First-principles data

PBE gives GaAlPBi (Pmm2) a formation energy per atom of -0.13 eV atom⁻¹.
PET-OMat-S (machine-learned potential) gives Mn$_3$Fe$_5$ (Im-3m) a formation energy per atom of 0.07 eV atom⁻¹.
PET-OMAD-S (machine-learned potential) predicts that HfZr5N6 (P-6m2) has a formation energy per atom of -1.93 eV atom⁻¹.
WC gives YScO$_3$ (I4/mcm) (remark: doubtful: it includes the strain energy of another functional's geometry) a formation energy per atom of -3.66 eV atom⁻¹.
PBE predicts that In$_2$GaAlO$_6$ (P-6m2) (remark: doubtful: it includes the strain energy of another functional's geometry) has a formation energy per atom of -1.93 eV atom⁻¹.
PBE gives K$_2$AgF$_4$ (I4/mmm) (remark: doubtful: it includes the strain energy of another functional's geometry) a formation energy per atom of -2.08 eV atom⁻¹.
WC predicts that ScTaO$_4$ (P-4m2) (remark: doubtful: it includes the strain energy of another functional's geometry) has a formation energy per atom of -3.26 eV atom⁻¹.
MACE-MPA-0 (machine-learned potential) gives YNi$_2$B$_2$C (I4/mmm) a formation energy per atom of -0.54 eV atom⁻¹.
PBE predicts that Er$_2$Fe$_{17}$C (C2/m) has a formation energy per atom of -0.05 eV atom⁻¹.
PBEsol predicts that MgSiO$_3$ (R3c) has a formation energy per atom of -2.67 eV atom⁻¹. Experimentally, MgSiO3 (enstatite (orthorhombic), Pbca) has a formation enthalpy of -1546.8 kJ/mol (298.15 K).
optB88-vdW gives 2H-SiC (P63mc) (started as wurtzite) (remark: doubtful: it includes the strain energy of another functional's geometry) a formation energy per atom of -0.31 eV atom⁻¹. In the lab, SiC (cubic, beta, F-43m) shows a formation enthalpy of -65.3 kJ/mol (298.15 K).
PET-OMat-S (machine-learned potential) gives TiRuP (P-62m) a formation energy per atom of -1.02 eV atom⁻¹.
r2SCAN gives HfNbO4 (P21/c) a formation energy per atom of -3.18 eV atom⁻¹.
LDA gives SnC (P3m1) (remark: doubtful: it includes the strain energy of another functional's geometry) a formation energy per atom of 0.79 eV atom⁻¹.
PBE gives Co$_2$AlNi (Pmmm) a formation energy per atom of -0.17 eV atom⁻¹.
PBE gives Mg6Cd2CN (P4/mmm) a formation energy per atom of -0.11 eV atom⁻¹.
AM05 gives Ca$_2$TiMnO$_6$ (P4/mmm) (remark: not the ground state; doubtful: it includes the strain energy of another functional's geometry) a formation energy per atom of -2.77 eV atom⁻¹.
LDA gives ordered CGe$_{1.5}$Si$_{3.5}$ (Cm) a formation energy per atom of 0.52 eV atom⁻¹.
PBE predicts that NbVN$_2$ (Cm) has a formation energy per atom of -1.09 eV atom⁻¹.
SevenNet-l3i5 (machine-learned potential) predicts that BaTi$_2$SnO$_6$ (Fm-3m) has a formation energy per atom of -2.63 eV atom⁻¹.
PBE+U predicts that CoBi$_2$O$_4$ (P4$_2$/mbc) has a formation energy per atom of -1.49 eV atom⁻¹.
LDA predicts that PtPd5Si3 (Amm2) (remark: doubtful: it includes the strain energy of another functional's geometry) has a formation energy per atom of -0.76 eV atom⁻¹.
PBEsol predicts that ordered In$_{0.75}$Al$_{0.25}$N (P3m1) has a formation energy per atom of -0.28 eV atom⁻¹.
PBE predicts that ordered In$_{0.75}$Ga$_{0.25}$S (I-42m) has a formation energy per atom of -0.53 eV atom⁻¹.